Simulation summary

According to rev-vdW-DF2, the reaction RuCp(CO)2* → RuCp(CO)* + CO* on Ru(0001) has a stretched Ru-C bond length in the TS geometry (bond breaking) of 2.57 Å, a modulus of the imaginary harmonic frequency of the transition structure on a rigid slab of 140 1/cm, a q_Bader(ads) at the TS of -0.50 e and a ΔE_ZPE‡ for the forward reaction of 0.00 eV.